monoclinic Ni2PdIrTa4Si8 (#8) by PBEsol => computed electronic band gap 0.0 eV